Computed values

DFT-LDA predicts that a neutral Li-on-Nb antisite (Li_Nb) in LiNbO2 [P63/mmc] (supercell of 32 atoms) has a calculated widest gap near the Fermi level of 0.268 eV and a calculated gap between filled and empty levels of 0.000 eV.

HSE06@PBE predicts that a free-standing 2D crystal of SnGe3AsS2Cl [Pm] (number of layers: 1) (remark: doubtful) has an ionization energy of 4.5 eV.

DFT-LDA gives a free-standing 2D crystal of ordered Sn0.5Ge0.5Se [Pmc21] (number of layers: 1) a cleavage energy of 0.5 J/m2.

In experiments on the (110) surface of CdTe (F-43m), the ionisation energy is 5.78 eV ((110) face, photothreshold). HSE06@PBE predicts that a zinc-blende CdTe(110) slab [F-43m] (9.2 Å thick film) has an ionization energy of 5.7 eV.

DFT-LDA predicts that the (110) surface of PtNiSi [F-43m] (9.7 Å film) (remark: doubtful: it includes the strain energy of another functional's geometry) has a surface energy of 2.0 J/m2.

GGA-PBE gives a Ge-on-As substitution (Ge_As) in NaSn2As2 [R-3m] (1 of 14 replaced) a lattice constant a of 4.081 Å, a lattice constant c of 27.85 Å, a mean distance from the doped site to its 3 nearest neighbours of 2.723 Å and a change in volume per atom of 0.271 %.

PBEsol0 gives the (100) surface of Li3PS4 [I-42m] (13.9 Å film) a calculated band gap of 3.9 eV.

GGA-PBE gives a thin (001)-oriented layer of AuCuFe2Bi2 (~8 Å thick, outermost Bi replaced by Sb) a work function of 4.1 eV.